r2SCAN predicts that Ba2MnO3 (P-3m1) (at 8 GPa) has a magnetization M of 0.8 μ_B/atom. HSE06 predicts that HfZrCo₂Au₂Zn₂ (P4̄m2) has a magnetization M of 0.5 μ_B/atom. r²SCAN+rVV10 gives Cs2MnBr4 (I4/mmm) (remark: not the ground state) a magnetization M of 0.7 μ_B/atom. Experiment gives Fe2O3 (maghemite (γ)) a saturation moment per atom of 0.472 μB (0 K). r²SCAN-L predicts that CaIrO3-type Fe₂O₃ has a magnetization M of 1.8 μ_B/atom. HSE06 gives the calcium iron niobium oxide Ca₃FeNb₂O₉ (P3̄m1) a magnetization M of 0.3 μ_B/atom. HSE06 gives RuFe3Cd4 (P4/mmm) (remark: doubtful: the cell isn't fully relaxed) a magnetization M of 1.3 μ_B/atom. r2SCAN predicts that the calcium manganese bismuth oxide Ca₂MnBiO₆ (C2/m) (-0.8% uniaxial strain parallel to [010]) has a magnetization M of 0.3 μ_B/atom. LDA gives MnGa2Se4 (I-4) a magnetization M of 0.7 μ_B/atom. HSEsol gives Co₂Pd₂Cu₃ intermetallic (Imm2) (+2% uniaxial strain parallel to [100]) a magnetization M of 0.7 μ_B/atom. r2SCAN predicts that LaNiO₆Br (P312) (at the lattice parameters of LaNiO₆I) has a magnetization M of 0.2 μ_B/atom. SCAN predicts that the manganese titanium fluoride MnTiF₆ (R3̄) has a magnetization M of 0.6 μ_B/atom. r²SCAN+rVV10 predicts that CoNiPt2 (P-6m2) has a magnetization M of 0.9 μ_B/atom. PBEsol gives Ta₃Co₂Mo₄ intermetallic (P3̄m1) a magnetization M of 0.4 μ_B/atom. PBEsol gives Pt₂Ni intermetallic (P3̄m1) a magnetization M of 0.5 μ_B/atom. PBEsol+SOC gives the rubidium copper nickel fluoride Rb₂CuNiF₆ (Fm3̄m) a magnetization M of 0.1 μ_B/atom. BEEF-vdW gives the manganese nickel zinc carbide Mn₂NiZnC (P4/mmm) (parallel spins) a magnetization M of 0.9 μ_B/atom. PBEsol predicts that ScNbMnFe (P42/mmc) (+4.5% biaxial strain in the (001) plane, other dimensions held) has a magnetization M of 0.2 μ_B/atom. WC predicts that MnFePtNi intermetallic (Pmmm) has a magnetization M of 0.0 μ_B/atom. HSE06 gives the lead molybdenum fluoride PbMoF₆ (P312) (+3% strain along [0001], no Poisson relaxation) a magnetization M of 0.2 μ_B/atom. HSE06 predicts that VCu3 (Pm-3m) has a magnetization M of 1.0 μ_B/atom. r2SCAN gives Ru5Ni3 (Im-3m) a magnetization M of 0.3 μ_B/atom. SCAN predicts that MnAlSbS (R3m) (remark: not the ground state) has a magnetization M of 1.2 μ_B/atom. HISS predicts that CrTa₂CN₂ (I4/mmm) has a magnetization M of 0.5 μ_B/atom. LDA gives the yttrium manganese iron silicide YMnFeSi₂ (F222) a magnetization M of 0.5 μ_B/atom. vdW-DF2 gives the manganese boride MnB₄ (Pnnm) a magnetization M of 0.1 μ_B/atom. r2SCAN gives the scandium nickel chromium oxide ScNiCr₂O₆ (R3) (-1.2% uniaxial strain parallel to [112̄0]) a magnetization M of 0.3 μ_B/atom. PBEsol gives the zinc copper oxide Zn₇CuO₈ (P4/mmm) ((110) in-plane biaxial strain of +2%) a magnetization M of 0.0 μ_B/atom. PBEsol gives MoMnFeZn intermetallic (F4̄3m) (at the lattice parameters of MoMnFeAl) a magnetization M of 0.2 μ_B/atom. MGGAC predicts that VFeCu4 (Cmmm) (remark: doubtful) has a magnetization M of 0.0 μ_B/atom. In the lab, BiFeO3 (perovskite) shows a saturation moment per atom of 0.01 μB (in a saturating field, 5 K, weak ferromagnetism of canted antiferromagnet, epitaxial film, SQUID magnetometry). HSE06 predicts that rhombohedral BiFeO₃ (R3c) (applied [11̄00]–[112̄0] shear of +5.4%) has a magnetization M of 0.0 μ_B/atom. PBEsol gives Ca₂CoPO₆ (Fm3̄m) a magnetization M of 0.4 μ_B/atom. r2SCAN predicts that the potassium sodium neptunium chloride KNaNpCl₆ (Cm) has a magnetization M of 0.3 μ_B/atom.